Simulation summary

Calculations on vanadium digermanide [I4/mmm, no. 139] with r²SCAN+D3(BJ) yield a DOS within ~0.4 eV of E<sub>F</sub> of 0.437 states/eV per atom.

With r²SCAN, we obtain for the neutral V<sub>Sr</sub> defect in MgOSr<sub>3</sub> [Pm-3m, no. 221] (40-atom cell) a DOS within ~0.4 eV of E<sub>F</sub> of 0.675 states/eV per atom.

Calculations on the Cd<sub>Mg</sub> defect (site 2 of 2) in Mg<sub>4</sub>ScSe<sub>5</sub> [I4/mmm, no. 139] (1 in 20) with HSE06 yield a DOS within ~0.4 eV of E<sub>F</sub> of 0.184 states/eV per atom.

With r²SCAN, we obtain for CrFe2GaC [P4/mmm] a DOS within ~0.4 eV of E<sub>F</sub> of 0.664 states/eV per atom, a spin polarisation of the electronic states near the Fermi level of -30.28 % and a maximum site-projected spin moment of 2.235 Bohr magnetons.

With BEEF-vdW, we obtain for RhPt2Zn [Cmmm] a DOS within ~0.4 eV of E<sub>F</sub> of 0.776 states/eV per atom.

Calculations on the neutral V<sub>Rh</sub> defect (next to 2 Pd, 8 Rh and 2 Ru) in PdRh<sub>6</sub>Ru [P4/mmm, no. 123] (32-atom cell) with PBEsol yield a DOS within ~0.4 eV of E<sub>F</sub> of 1.253 states/eV per atom.

With r²SCAN, we obtain for InPd<sub>4</sub>Pt<sub>4</sub> [I4/mmm, no. 139] a DOS within ~0.4 eV of E<sub>F</sub> of 0.951 states/eV per atom, a Voigt–Reuss–Hill shear modulus of 59.85 GPa, a modulus of elasticity (Hill average) of 164.0 GPa, a stiffness matrix element C11 of 288.6 GPa, a stiffness matrix element C12 of 149.7 GPa and a stiffness matrix element C13 of 189.6 GPa.

With MVS, we obtain for a neutral Ti-on-Ir antisite in TiIrCuAl6 [P4mm] (36-atom cell) a DOS within ~0.4 eV of E<sub>F</sub> of 0.416 states/eV per atom.

Calculations on PtPd3Te8 [P-3m1] with TM yield a DOS within ~0.4 eV of E<sub>F</sub> of 0.471 states/eV per atom.

With PBEsol, we obtain for Cu<sub>2</sub>Se<sub>2</sub>SnTe<sub>2</sub>Zn [Fmm2, no. 42] a DOS within ~0.4 eV of E<sub>F</sub> of 0.186 states/eV per atom.

With HSE03, we obtain for Ga substituting for B in TiB [Pnma] (12.5% Ga) a DOS within ~0.4 eV of E<sub>F</sub> of 0.378 states/eV per atom.

Calculations on AgNbPd<sub>14</sub> [P4/mmm, no. 123] with r²SCAN+SOC yield a DOS within ~0.4 eV of E<sub>F</sub> of 1.009 states/eV per atom.